{"formula": "Li-Si codoped zincblende AlN with 8.33% and 16.7% of the cations replaced, respectively", "case": "fully relaxed Al₃₆Si₈Li₄N₄₈ supercell, one special quasi-random structure", "xc": "r²SCAN+rVV10", "remark": "not checked against measurements", "cell parameter a [angstrom]": 4.340}
{"formula": "hydroxylated m-HfO₂(1̄11) surface with 2.3 nm⁻² terminal and 2.3 nm⁻² bridging OH", "case": "reaction O-H* + SiH(NMe2)3 → O-SiH(NMe2)2* + HNMe2 (first ligand exchange), 1.31 nm² supercell", "xc": "rev-vdW-DF2//r²SCAN+rVV10", "remark": "not checked against measurements", "reactant adsorption energy (negative if bound) [eV]": -1.10, "reaction energy from separated reactants to separated products at the most favorable site found [eV]": -1.53}
{"formula": "hydroxylated anatase TiO2(001), with 4.7 terminal OH per nm²", "case": "O atom (in C3H8O2Ti; bonded to H and Ti; accepting an H bond from O, donating an H bond to O) of the adsorbed product of the step (O)2Ti(OiPr)2* + H2O → (O)2Ti(OH)(OiPr)* + iPrOH (earlier: Ti(OiPr)4 binds at O-H and loses OiPr as iPrOH, then the grafted group loses OiPr as iPrOH to another O-H), coverage 0.78 per nm²", "xc": "r²SCAN on r²SCAN+rVV10 geometries", "remark": "the real surface's full reconstruction is left out; the product may have lower forms", "Bader effective charge of oxygen in the ground state [e]": -1.23, "atoms-in-molecules (AIM) charge on O with the core vacancy present and its charge counted [e]": -0.76, "adsorbate's uptake of Bader electrons in response to core ionisation (overstates the charge transfer)": 0.27}
{"formula": "H₃O⁺-mediated In–O bond hydrolysis in InF₂(H₂O)–OIn(OH)₂(H₂O) (In₂O₃ cluster model) in aqueous solution", "case": "explicit solvation by 3 extra waters, 1 molar etchant, hydrolytic mechanism", "xc": "ωB97M-V/SMD//B3LYP-D4", "remark": "this method missed its lab check; the metal has fewer neighbors than in many solids, so may react far more easily than its film; the metal may hold too few waters; ωB97M-V's barriers on metals are below measured ones; forms with a further bridge, which can be much lower, were left out", "maximum Gibbs energy rise from the reactants or any minimum to a later transition state at 25 °C [kJ/mol]": 49.4, "log10 k (Eyring, per bond, k in s⁻¹, 25 °C, 1 M etchant)": 4.1}
{"formula": "bare C54-phase TiSi₂(001)", "case": "C atom (bonded to 3 H and C; one of 4 alike) of intact adsorbed Si(OEt)4, adsorbed at a surface density of 0.64 × 10¹⁴ per cm²", "xc": "r²SCAN ΔSCF on r²SCAN+rVV10 geometries", "remark": "not checked against measurements; the thin slab distorts; the surface is metastable, as it has a lower form", "core-level C 1s binding-energy shift (relative to C bonded to 3 H and C in gaseous Si(OEt)4, after adding the adsorbate-free surface's work function) [eV]": -1.46, "initial-state part of the C 1s shift (relative to C bonded to 3 H and C in gaseous Si(OEt)4, after adding the adsorbate-free surface's work function) [eV]": 0.30, "final-state (screening) part of the C 1s shift (relative to C bonded to 3 H and C in gaseous Si(OEt)4, after adding the adsorbate-free surface's work function) [eV]": -1.76}
{"formula": "rutile SnO2", "sg": "P42/mnm", "case": "Nb on Sn's site next to Zn on Sn's site, in its lowest form at each charge", "xc": "HSE06", "remark": "not checked against measurements", "acceptor ionization energy (-/0) [eV]": 0.89, "linear pressure coefficient of ε(0/-1) − E_VBM [meV/GPa]": -3, "shift per unit pressure of the (0/-1) trap depth measured from the conduction band edge, EC − ET [meV/GPa]": 58}
{"formula": "vapor-phase conversion of ReCl₅ and AlH(CH₃)₂ into ReHCl₄ and Al(CH₃)₂Cl by exchange of ligands", "xc": "r²SCAN-D4//ωB97X-D3(BJ)", "remark": "not checked against measurements; strong spin-orbit coupling is left out", "heat of reaction ΔH at 298 K [kJ/mol]": -106.5}
{"formula": "the aqueous oxidation of the Ge-H bond of GeH2(SiH3)-H (a cluster model of SiGe) by H2O2 with NH3", "case": "3 further explicit waters, etchant at 1 mol/L, its parts already together, one-step oxidation", "xc": "LC-ωPBE-D3(BJ)/SMD//B3LYP-D4", "remark": "this method missed its lab check", "ΔG(separated reactants → reactant complex) at 25 °C [kJ/mol]": 26.8, "free-energy barrier relative to infinitely separated reactants, Ge-O forms, H-O forms, Ge-H breaks, O-O breaks, H transfer, 25 °C [kJ/mol]": 181.5, "G(product complex) − G(separated reactants) at 25 °C [kJ/mol]": -331.4}
{"formula": "intermediate II of the aqueous-phase hydrolysis of Si–Ge in Si(GeH₃)(OH)F–GeH₃ (SiGe cluster)", "case": "3 further explicit waters, in pure water, associative path; at this point: with the bond broken and a new group on the center", "xc": "B3LYP-D4/C-PCM", "silicon–germanium separation along the bond to the leaving group [angstrom]": 4.442}
{"formula": "wurtzite GaN", "sg": "P63mc", "case": "Os on Ga's site, in its lowest form at each charge", "xc": "DD-r²SCAN", "remark": "not checked against measurements", "(+/2+) CTL above the VBM [eV]": 1.22, "linear pressure coefficient of ε(+2/+1) − E_VBM [meV/GPa]": -8, "shift per unit pressure of the (+2/+1) trap depth measured from the conduction band edge, EC − ET [meV/GPa]": 45}
{"formula": "amorphous In-Ga oxide (In:Ga = 2:1)", "case": "Ga atom (bonded to 4 O; 2.70 Å from the defect) at interstitial H (charge +1; as a hydroxyl; nearest metals In at 2.3 Å, Ga at 2.4 Å, Ga at 2.7 Å, In at 3.0 Å and In at 3.2 Å)", "xc": "HSE06 on r²SCAN geometries", "remark": "such values missed their lab check; a learned potential made the glass", "quadrupole interaction constant C_Q of the ⁷¹Ga nucleus [MHz]": -20.2}
{"formula": "initially bare Si(111), with adatoms and rest atoms (2×2), after adsorbing 7.8 Cl per nm²", "case": "reaction HCl(g) → Cl(surface) + 1/2 H2(g), 1.53 nm² cell", "xc": "RPBE//r²SCAN+rVV10", "remark": "r2SCAN+rVV10 missed its lab check on metals; a rebuilt layer, which a real surface needn't reach", "mean differential reaction energy over the range from zero to this coverage [eV]": -1.30}